DD-RSH-CAM run on CaP₂O₄H₄ [C2/c], point defect N_O (2-fold site), substituted fraction x = 1/16 finished: calculated energy of the lowest unoccupied state relative to the highest occupied state = 5.977 eV, total spin moment per cell = 1 Bohr magnetons, maximum local spin moment = 0.594 Bohr magnetons